| Compound | System | Theory | Remark | Structural relaxation energy of the q = -1 state from the atomic positions of the q = 0 state [eV] | Huang–Rhys factor in charge state -1, starting from the geometry of charge state 0 |
|---|---|---|---|---|---|
| monoclinic hafnium(IV) oxide | Te atom occupying an O lattice site, on the O site with 3 Hf neighbours at a mean 2.08 Å, net spin 0 μB at charge 0 and 1 μB at charge -1 | HISS | from an extrapolated curve; such values missed their lab check | 0.80 | 23 |